Computed values

AM05 predicts that Ga<sub>2</sub>NiRh<sub>2</sub>MnTi<sub>2</sub> (P-4m2, no. 115) (remark: doubtful: it includes the strain energy of another functional's geometry) has a formation energy per atom of -0.7 eV per atom.

WC gives TaZn (P4/nmm) (remark: doubtful: it includes the strain energy of another functional's geometry) a formation energy per atom of 0.2 eV per atom.

DFT-r2SCAN gives NaGdS<sub>2</sub> (R-3m, no. 166) a formation energy per atom of -2.1 eV per atom.

DFT-r2SCAN gives Ga<sub>2</sub>NiFe<sub>4</sub> (R-3m, no. 166) a formation energy per atom of -0.2 eV per atom.